1. cubic Rb₂NaRuF₆ (Fm3̄m), (110) slab, d_slab = 6.0 Å: PBEsol+DMFT largest lasting magnetic moment of any d shell in the paramagnetic regime 0.956 μ_B, largest unscreened (instantaneous) d-shell local moment 1.224 μ_B
2. KCuH2 (I-42d): PBE0 theoretical maximum gap around the Fermi energy 4.232 eV, theoretical electronic gap between occupied and empty levels 4.232 eV
3. Pd<sub>5</sub>Au<sub>2</sub>Zn<sub>2</sub> (C2/m), (001) facet, 11.3 Å thin film: WC (remark: doubtful: it includes the strain energy of another functional's geometry) surface formation energy 1.6 J m-2
4. Hf2RuZn (P4/mmm): rMS-RPBEl (remark: doubtful) average v<sub>F</sub> 3.727 10⁵ m/s